First-principles data

At the harmonic phonons in HSE06 (as a correction to r2SCAN's) level, high-temperature barium germanate shows a HSE06-calculated single-axis √⟨u²⟩ of Ba at T = 298 K of 0.105 Å and an average vibrational frequency of Ba (HSE06) of 90 cm^-1.